Computed values

* GeHfO8Pb2 (No. 65): r2SCAN CBM effective mass 0.21 m_e
* WRuCu2 (Amm2): HSE06 volume 13.2 Å^3/atom